Computed values

With HSE, we obtain for S substituting for O (next to 1 Hf and 2 V) in V4HfTiO10 in Amm2 (1 in 30) a computed largest energy gap near the Fermi level of 2.188 eV, a computed energy gap between occupied and unoccupied states of 2.188 eV, a M_tot per cell of 24 Bohr magnetons and a maximum spin magnetic moment on a single atom of 1.649 Bohr magnetons.